DFT results

| crystal | symmetry | case | method | result |
|---|---|---|---|---|
| CaCu2GeS4 | I-42m | - | PET-OMat-S+D3(BJ) (machine-learned potential) | elastic stiffness constant C44 20.79 GPa; VRH Poisson's ratio 0.384; polycrystalline longitudinal sound velocity 4.538 km/s; shear sound speed (polycrystalline) 1.970 km/s; Debye temperature derived from elastic moduli 245.4 K |
| Y2RhAl4Ge2 | I4/mmm | (001) surface, 9.8 Å film | PET-OMat-S (machine-learned potential) | surface energy σ 0.8 J m⁻² |
| MoNb2Ti | Fm-3m | (1 1 0) slab, 11.3-Å-thick slab | HISS | theoretical band gap 0.0 eV |
| NiAs-type titanium monoselenide | - | Na substitutional on Ti (Na_Ti), sublattice concentration 1/18 | r²SCAN | ΔE_sub 0.3 eV |